Computed values

Im-3m Li(110) on P4/nmm ThOTe(001) by r2SCAN+rVV10 => shortest interfacial contact distance 2.76 Å, interface dipole (ID) -1.25 eV
Pm-3m ZrRu(110) on I4mm Pb2ZrTiO6(100) [perovskite (110)] by r2SCAN+rVV10 => shortest interfacial contact distance 2.06 Å
MoN (11-20) [P6_3mc]/RbTmO2 (0001) [R-3m] interface by r2SCAN+rVV10 => shortest interfacial contact distance 3.23 Å, interface dipole (ID) 3.28 eV
Ni3N (0001) [P6_322]/BP (110) [F-43m] interface by r2SCAN+rVV10 => shortest interfacial contact distance 2.02 Å, interface dipole (ID) -0.16 eV
VRh3 (110) [Pm-3m]/CuGaS2 (110) [I-42d] interface by r2SCAN+rVV10 => shortest interfacial contact distance 2.34 Å, interface dipole (ID) -0.80 eV
Fm-3m Pd(111) on P-62m CaAgP(10-10) by r2SCAN+rVV10 => shortest interfacial contact distance 2.31 Å, interface dipole (ID) 1.76 eV
MoSi2 (001) [I4/mmm]/Rb2PtC2 (10-10) [P-3m1] interface by r2SCAN+rVV10 => shortest interfacial contact distance 3.22 Å, interface dipole (ID) 2.79 eV
W (111) [Im-3m]/SnSb2Te4 (0001) [R-3m] interface by r2SCAN+rVV10 => shortest interfacial contact distance 2.74 Å, interface dipole (ID) 0.07 eV
Hf5Te4 (100) [I4/m]/HfSe3 (001) [P2_1/m] interface by r2SCAN+rVV10 => shortest interfacial contact distance 2.64 Å, interface dipole (ID) -1.67 eV
NiAl (110) [Pm-3m]/CdSiAs2 (110) [I-42d] interface by r2SCAN+rVV10 => shortest interfacial contact distance 2.27 Å, interface dipole (ID) 0.42 eV
Zr (0001) [P6_3/mmc]/SrTiO3 (100) [Pm-3m] interface by r2SCAN+rVV10 => shortest interfacial contact distance 2.20 Å, interface dipole (ID) 0.48 eV
MnAs (10-10) [P6_3/mmc]/Ga2AsP (100) [P-4m2] [zincblende (110)] interface by r2SCAN+rVV10 => shortest interfacial contact distance 2.45 Å, interface dipole (ID) 0.02 eV